LDA run on Al2C2Ca (P-3m1) (remark: without LO-TO splitting) finished: top zone-centre optical mode = 609 1/cm
PBEsol run on Ti3Pt2PdZn2Al (Amm2) finished: lowest zone-center optical phonon frequency (negative if imaginary) = 80.66 1/cm
LDA run on CuAu-I-type MnPt finished: near-Fermi-level density of states (DOS, window half-width ≈ 0.4 eV) = 0.800 states/eV per atom, largest on-site spin moment = 2.994 μ_B; vs experiment: ordered moment = 4.3 μB (for Mn, neutron diffraction)
WC run on Cd4MgSe5 (I-4m2) finished: directional harmonic mean hole mass ⟨1/mh*⟩⁻¹ = 0.234 m0